First-principles data

Calculations on La5Ge3C (space group P63/mcm, #193) with r²SCAN yield a Drude plasma frequency of 1.43 eV, an RMS Fermi velocity of 1.41 ×10⁵ m/s, a bulk resistivity × electron mean free path of 37.7 ×10⁻¹⁶ Ω m², a plasma frequency along the direction where it is lowest of 1.03 eV, a ħω_p (max) of 2.00 eV and a ρλ along the most favorable axis of 20.0 ×10⁻¹⁶ Ω m².
Calculations on AgZn (space group I41/amd, #141) with r²SCAN yield a R(450 nm) of 66 %, a R(550 nm) of 76 %, a R(633 nm) of 80 % and a R(650 nm) of 80 %.
With r2SCAN+rVV10, we obtain for YInSn2Br8 (space group P2/m) an electron mass parallel to the b-axis of 0.39 m₀, an electron effective mass at 5° from the c axis of 1.7 m₀ and a me* (5° from a*) of 6.3 m₀.
With r2SCAN+rVV10, we obtain for Ag5AuTe4 (space group C2/m, #12) a nearest-neighbour Au–Te distance of 2.68 angstrom and a nearest-neighbour Ag–Te distance of 2.79 angstrom.